DFT results

GaAl2In3N6 (space group P31m); PBEsol; mean atomic volume: 13.1 Å^3/atom
Sc2GeHfO7 (space group Cm); PBE; E_f: -3.00 eV per atom
Fe2Co5Ni (space group P4/mmm); EAM (force field); mean atomic volume: 11.2 Å^3/atom
SnGeSi4N8 (space group Pm), +2.4% strain along [100], no Poisson relaxation; PBE; stress along the uniaxial loading direction (positive for tension): 6.298 GPa